First-principles data

c-BN, Co substitutional on B, charge -1, spin 3/2, about Td symmetry, nucleus: B with 4 N at 1.56 to 1.57 Å, 3.61 Å from the atom with the most spin, mean of 6 alike by HSE → quadrupole coupling eQVzz/h of ¹¹B -0.17 MHz, net spin on the atom (in its Voronoi cell) 0.000 electrons